{"formula": "Ga2O3 (0001) (R-3c) with a BaTiF6 (11-20) (R-3m) overlayer", "xc": "r²SCAN+rVV10", "work of separation [J/m²]": 0.491, "shortest distance across [Å]": 1.99, "interface dipole [eV]": -0.759}